Simulation summary

| formula | space group | system | functional | remark | quadrupole coupling eQVzz/h of ²⁷Al [MHz] | net spin on the atom (in its Voronoi cell) [electrons] |
|---|---|---|---|---|---|---|
| wurtzite AlN | P63mc | Mn on Al's site, charge -1, spin 5/2, about C3v symmetry, nucleus: Al with 4 N at 1.84 to 1.91 Å, 3.12 Å from the atom with the most spin, mean of 6 alike | PBEsol on HSE06 geometries | - | -4.33 | 0.017 |
| α-Al2O3 | - | pair made of Y incorporated on the Al sublattice and Si incorporated on the Al sublattice, charge 0, spin 1/2, about C3 symmetry, nucleus: Al with 6 O at 1.77 to 2.11 Å, 2.91 Å from the atom with the most spin, mean of 3 alike | DD-PBE0 on HSE06 geometries | this charge is never the stable one | -8.26 | -0.001 |